DFT results

formula  space group  system  functional  result
Ba2CuNiGe6  Amm2  at 4 GPa  r2SCAN  lowest zone-center optical phonon frequency (negative if imaginary) 84.88 cm-1
HfTaV2Ge2  P4mm  -  PBEsol  E_f -0.56 eV atom⁻¹